{"formula": "Cs2PdI6", "sg": "I4/mmm", "xc": "r²SCAN+rVV10", "net magnetic moment [μB per atom]": 0.00}